LDA predicts that the (010) surface of ScAlN2 (space group Pmmn) (6.5 Å film) has an ionization energy of 4.30 eV.

PBE0@PBE predicts that rhombohedral indium gallium sulfide InGaS₃(112̄0) (space group No. 161) (thickness t = 6.4 Å) has an electron affinity of 4.45 eV.

PBE gives a substitutional Ni impurity at the Rh site in tetragonal RhCoAl₂ intermetallic (space group No. 123) (on 1 of 8 sublattice sites) a density of states within about 0.4 eV of the Fermi level of 0.425 states/eV per atom, a spin polarisation near the Fermi level of 10.73 % and a largest spin moment on one atom of 0.279 μB.

GFN1-xTB (tight binding) gives a neutral vacant S site (site 3 of 4) in hexagonal niobium tungsten sulfide NbW₃S₈ (space group No. 187) (36-atom supercell) (remark: doubtful: the average over energy may be far from the value at the Fermi level itself, and can even change the other way) a density of states within about 0.4 eV of the Fermi level of 0.273 states/eV per atom.

PBE predicts that monoclinic mercury zinc sulfide HgZnS₂ (space group No. 8) has a lattice constant a of 13.40 Å, a lattice constant b of 4.015 Å, a lattice constant c of 11.52 Å and a β of the conventional cell of 115.4 °.

r²SCAN+D3(BJ) predicts that a neutral vacant Mo site (site 2 of 2) in hexagonal molybdenum tin sulfide Mo₃SnS₈ (space group No. 187) (36-atom supercell) has a density of states within about 0.4 eV of the Fermi level of 0.114 states/eV per atom.

r2SCAN gives delafossite GaAgO₂(112̄0) (space group No. 166) (thickness t = 6.0 Å) an ionization energy of 5.52 eV.

PBEsol predicts that a (311) film of Al (about 11 Å thick, with In for the outermost Al) has a mean distance to the nearest neighbour of 2.829 Å, a height between the outermost atoms of 10.36 Å and a distance from a replaced site to the nearest atom of the rest of the film of 2.987 Å.

PBEsol gives a neutral N interstitial in Ti2CO (space group R-3m) (28-atom cell) a density of states within about 0.4 eV of the Fermi level of 0.336 states/eV per atom.

PBEsol gives orthorhombic scandium hafnium zirconium nitride ScHf₂ZrN (space group No. 63) a volume of 18.1 Å³/atom.

MACE-MPA-0 (machine-learned potential) predicts that monoclinic CuAl₆ intermetallic (space group No. 12) has a formation energy of -0.02 eV/atom.

PET-MAD-S 1.6 (machine-learned potential) gives rhombohedral GaBAsSb (space group No. 160) a volume of 20.3 Å³/atom.